{"formula": "interface model of orthorhombic Hf₀.₅Zr₀.₅O₂(100) on a-SiO₂", "case": "Zr atom (bonded to 1 N at 1.95 Å and 6 O at 2.12 to 2.37 Å; bonded to the added N; 1.5 Å into the orthorhombic Hf0.5Zr0.5O2 from the interface) at an O vacancy with added N (charge -1; 0.8 Å into the orthorhombic Hf0.5Zr0.5O2 from the interface) in a stack", "xc": "PBEsol ΔSCF on HSE06 geometries", "remark": "atoms' shifts narrowly missed their lab check; one small model of the interface; the alloy is an ordered stand-in", "Zr 3d core-level shift relative to the same atom in the defect-free structure [eV]": -0.92, "initial-state term of ΔEB(Zr 3d) relative to the same atom in the defect-free model [eV]": -0.72, "core-hole screening contribution to the Zr 3d shift with respect to the same atom in the absence of the defect [eV]": -0.20}
{"formula": "monoclinic ZrO₂", "case": "nearest-neighbor Hf_Zr–V_O pair, charge +2, on the O site with 3 Zr at 2.05 to 2.16 Å, atom: Zr with 6 O at 2.04 to 2.22 Å, 2.3 Å from the defect", "xc": "PBEsol ΔSCF on r2SCAN geometries", "remark": "such values missed their lab check, which had only other elements", "Zr 3d core-level shift relative to the perfect crystal [eV]": 0.47}
{"formula": "amorphous ZrO2 on amorphous Al2O3", "case": "Zr atom (bonded to 5 O at 2.00 to 2.13 Å; 2.4 Å from the defect's centre; 0.4 Å into the amorphous ZrO2 from the interface) at an O vacancy (charge 0; 2.0 Å into the amorphous Al2O3 from the interface) in a stack", "xc": "HSE06 ΔSCF", "remark": "atoms' shifts narrowly missed their lab check; one small model of the interface", "Zr 3d binding energy shift relative to the average inside the defect-free amorphous ZrO₂ [eV]": -0.45}
{"formula": "bilayer of a-ZrO₂ on top of a-SiO₂", "case": "Zr atom (bonded to 1 H at 1.81 Å and 5 O at 2.06 to 2.31 Å; bonded to the added H; 1.0 Å into the amorphous ZrO2 from the interface) at interstitial H (charge -1; 0.4 Å into the amorphous SiO2 from the interface) in a stack", "xc": "HSE06 ΔSCF", "remark": "atoms' shifts narrowly missed their lab check; one small model of the interface; includes a wider rearrangement of the stack", "Zr 3d binding energy shift relative to the average inside the defect-free amorphous ZrO₂ [eV]": -0.47}
{"formula": "Si(001)/SiO₂/Hf₀.₅Zr₀.₅O₂ stack", "case": "Zr atom (bonded to 6 O at 1.96 to 2.17 Å; 2.6 Å from the defect's centre; 0.2 Å into the amorphous SiO2 from the SiO2/Hf0.5Zr0.5O2 interface nearest the channel's lower face) at an O vacancy (charge 0; 0.8 Å into the amorphous SiO2 from the SiO2/Hf0.5Zr0.5O2 interface nearest the channel's lower face) in a stack", "xc": "HSE06 ΔSCF", "remark": "atoms' shifts narrowly missed their lab check; one small model of the interface; atoms move off their sites; a final state kept from drawing electrons into an empty level; includes this model's interface dipole", "Zr 3d binding energy shift relative to the average inside the defect-free amorphous Hf₀.₅Zr₀.₅O₂ [eV]": 0.04}
{"formula": "cubic Y2O3", "sg": "Ia-3", "case": "Si on Y's site next to Zr on Y's site, charge 0, on the Y site with 6 O at 2.25 to 2.33 Å, atom: Zr with 6 O at 2.04 to 2.25 Å, part of the defect", "xc": "HSE06 ΔSCF on r2SCAN geometries", "remark": "such values missed their lab check, which had only other elements", "Zr 3d BE shift referenced to the zirconium-on-yttrium defect with charge +1 [eV]": -0.62}